DFT results

At the r²SCAN and r²SCAN+rVV10 level, tin(II) sulfide in P-1, #2 shows a maximum polar LO phonon wavenumber of 292 cm-1.

According to r²SCAN+rVV10, Sr2ZnBiAs in Cmc21 has a maximum phonon frequency of 240 cm-1, a highest zone-center longitudinal optical phonon frequency of 240 cm-1, a mean phonon frequency of 111 cm-1, a Debye temperature from the first moment of the phonon density of states of 213 K, a largest gap in the phonon spectrum of 32 cm-1 and a ZPE of 20.6 meV/atom.

At the HSE06 + SOC level, p-type carriers in CoGeS in P21/c, #14 shows a thermopower S with 1e+18 carriers/cm³ at 600 K of 218 uV/K, a thermopower S with 1e+19 carriers/cm³ at 600 K of 344 uV/K, a thermopower S with 1e+20 carriers/cm³ at 600 K of 226 uV/K and a thermopower S with 1e+21 carriers/cm³ at 600 K of 89 uV/K.

At the r2SCAN level, Cu2HgGeSeS3 in Cm, #8 shows a centroid of the Cu-projected phonon DOS of 113 cm-1, a centroid of the Hg-projected phonon DOS of 57 cm-1, a centroid of the Ge-projected phonon DOS of 197 cm-1, a centroid of the Se-projected phonon DOS of 158 cm-1 and a centroid of the S-projected phonon DOS of 261 cm-1.

According to r2SCAN, Cu2InBSe4 in I-4 (at 300 K) has a κL along a in a single 100 nm grain of 1.9 W/(m K), a lattice thermal conductivity κL of an individual 100 nm crystallite along the b axis of 1.9 W/(m K) and a κL along c in a single 100 nm grain of 1.7 W/(m K).

At the r²SCAN+U and PBEsol+U level, LiSrNiF6 in P-31c shows a maximum polar LO phonon wavenumber of 576 cm-1.

At the r²SCAN + SOC level, Na2PdSe2 in Cmc21 (remark: The undoped crystal's own electrons and holes change the coefficient by 10 μV/K or more up to 10¹⁹ per cm³ at 900 K, and the second set's often at heavier doping and lower temperature too. Those values, of which some even have their sign reversed, hang on the gap, and on giving electrons and holes the same relaxation time. r2SCAN usually makes a gap too narrow. HSE06 gives these bands a gap of 1.54 eV) shows an undoped Seebeck coefficient at 600 K in the density-of-states scattering model of -545 uV/K and an undoped Seebeck coefficient at 900 K in the density-of-states scattering model of -436 uV/K.

According to r2SCAN, Pb3GeO5 in P21, #4 (remark: signs depend on the cell's orientation) has an e34 coefficient of -0.22 C/m2 and an e36 coefficient of 0.13 C/m2.